First-principles data

Within HSE06-D3(BJ)//r²SCAN+rVV10, the etch step (*O)3SiF + H2O(g) + H2O(g) → (*O)2SiF(OH) + *OH + H2O(g) (H2O breaking the Si-O back bond, with a second H2O as the proton's relay) on SiO2(101) surface in the α-cristobalite phase with a silanol number of 4.9 OH/nm² (single silanols) (cell area 1.63 nm²) (remark: not checked against measurements; a better way to the gas may need less) is found to have a desorption energy of the gaseous product of 0.41 eV.